According to r²SCAN, silver at the titanium position (site 3 of 3) in Ti3Ta3Al2C4 in P3m1, #156 (doped with 8.33% silver) has a lattice constant a of 3.105 Å, a lattice constant c of 18.82 Å, a mean distance from the doped site to its 3 nearest neighbours of 2.509 Å and a change in volume per atom of 0.633 %.
At the PW91 level, the (11-20) surface of CdHgTe2 in P3m1 (4.7 Å film) shows an electron affinity of 3.30 eV.
At the PBE+D3 level, Mg4Si3GeN8 in P1 shows a hole mass (harmonic mean over directions) of 1.513 m_e.
According to HSE, the B2NP(11-20) surface in P3m1, #156 (thickness t = 5.8 Å) has an electron affinity of 4.15 eV.
At the EAM (force field) level, the (110) surface of B2 NiAl in Pm-3m (8.1 Å film) (remark: doubtful: this method may have relaxed the cell to another structure than the given one) shows a surface energy of 1.10 J/m².
At the GGA-PBEsol level, Sn2GeSi3N8 in Pm, #6 (remark: doubtful) shows a hole mass (harmonic mean over directions) of 1.696 m_e.
According to PET-OMAD-S (machine-learned potential), the TaSiAs(100) surface in P4/nmm, #129 (thickness t = 7.0 Å) has a surface energy of 2.07 J/m².
At the GGA-PBEsol level, the TaNbN2(11-20) surface in P-6m2, #187 (thickness t = 8.9 Å) shows a work function of 4.05 eV.
At the GGA-PBEsol level, Na3LiF4 in Pm-3m, #221 shows a mean electronic relative permittivity of 1.919, a long-wavelength refractive index (mean over directions) of 1.385 and a birefringence (extraordinary less ordinary index) of 0.000.
At the GGA-PBE level, the neutral platinum vacancy in a sheet of HfPtSe2Te2 (simulation box of 36 atoms) (remark: doubtful) shows a density of states within about 0.4 eV of the Fermi level of 0.265 states/eV per atom.
At the GFN1-xTB (tight binding) level, SnSi3 in P21/m shows a volume of 23.8 Å³ per atom.
According to GGA-PBE, the PtZnSn2(11-20) surface in P-3m1, #164 (thickness t = 6.6 Å) has a mean distance to the nearest neighbour of 2.674 Å, a distance between the film's outermost nuclei of 4.664 Å and a shortest distance between two atoms of 2.616 Å.
At the GGA-PBE level, Co3Ir in P63/mmc, #194 shows a lattice constant a of 5.139 Å and a lattice constant c of 4.122 Å.
According to PET-MAD-S 1.6 (machine-learned potential), BN in P-6m2, #187 (remark: doubtful: it includes the strain energy of another functional's geometry) has a formation energy of -1.41 eV per atom. As measured, BN (phase not stated) has a formation enthalpy of -254.4 kJ/mol (298 K).
At the LAK level, the (010) surface of InGaAlP3 in Cm (8.0 Å film) shows an electron affinity of 3.90 eV.
According to rVV10, an isolated sheet of MgSn2GeO4 in Pm, #6 (1-layer slab) has a hole mass (harmonic mean over directions) of 4.031 m_e.
According to r²SCAN, a sheet of ZnCoBr4 has an electron affinity of 5.28 eV.
According to GGA-PBEsol, the PtNiGeSi(110) surface in P4mm, #99 (thickness t = 4.7 Å) has a surface energy of 0.81 J/m².
At the PET-MAD-S 1.6 (machine-learned potential) level, an isolated sheet of Sc2Sb2SeS3Te2 shows a formation energy of -0.99 eV per atom.
According to GGA-PBE, a neutral H interstitial in AgInCr2O8 in I-4 (24-atom cell, from the pure elements) (remark: doubtful) has a formation energy of -0.54 eV.
According to GGA-PBEsol, Ca3AsCl3 in Pm-3m, #221 has a computed widest gap near the Fermi level of 1.685 eV and a computed gap between filled and empty levels of 1.685 eV.
At the r²SCAN level, the MgGeP2(110) surface in I-42d, #122 (thickness t = 4.1 Å) shows a computed band gap of 1.62 eV. In experiments on bulk MgGeP2 (sphalerite, F-43m), the band gap is 2.0 eV.
At the GGA-PBE level, the PtPdSi(100) surface in I-4m2, #119 (thickness t = 8.1 Å) shows a surface energy of 1.30 J/m².
According to r²SCAN, the rutile-type ZrO2(001) surface (thickness t = 8.1 Å) has a surface energy of 2.06 J/m². Measurements on ZrO2 (amorphous) find a mean surface energy of 0.7 J/m² (surface enthalpy, derived from calorimetric data).